compound & case & functional & remark & result \\
\hline
gallium dangling bond back-bonded to three N atoms with an F atom added, near the interface of Si$_3$N$_4$ on the polar faces of Al$_{0.25}$Ga$_{0.75}$N & cation-polar (0001) Al$_{0.25}$Ga$_{0.75}$N/Si$_3$N$_4$ interface #1, site 0.6 Å into Al$_{0.25}$Ga$_{0.75}$N & HSE06 & one site in one model; the passivant also bonds to other atoms; this method missed its lab check & isotropic part of the 14N hyperfine tensor at the atom with the largest spin, charge state +1 17.3 MHz \\
gallium on the silicon site near the interface of Si$_3$N$_4$ on polar-face GaN & 1.7 Å into amorphous Si$_3$N$_4$ from interface 1 (Ga face, (0001), of GaN), site bonded to 4 N & HSE06 & one site in one model; this method missed its lab check & isotropic part of the 14N hyperfine tensor at the atom with the largest spin, charge state 0 23.0 MHz \\
V_Al near the interfaces of SiO$_2$ on polar-terminated Al$_{0.25}$Ga$_{0.75}$N & d = 3.1 Å from interface 1 on the Al$_{0.25}$Ga$_{0.75}$N side, metal-polar Al$_{0.25}$Ga$_{0.75}$N (0001) contacting SiO$_2$, 4×N coordination & HSE06 & one site in one model; the defect moves or rebonds away from this site; this method missed its lab check & isotropic part of the 14N hyperfine tensor at the atom with the largest spin, charge state +4 31.2 MHz \\